{"formula": "interfacial Pt in the Mo(110)/Si3N4(0001) coincidence interface (beta polymorph of Si3N4)", "case": "one solute per 1.05 nm² of interface, lattice-matched at 15:2 surface cells with a 19.5° twist, mismatch strain of 3.6% and 1.5% taken up by Si3N4", "xc": "r2SCAN", "remark": "not checked against measurements; an idealized interface, with no sites tried inside the Si3N4; the fracture surfaces are metastable; the parted face has a broken bond, near which the guest sits; includes a transfer of charge that parted faces wouldn't have", "free-surface segregation energy from a substitutional site in bulk Mo (negative if bound) (solute on the Si3N4 fracture surface) [eV]": -0.80}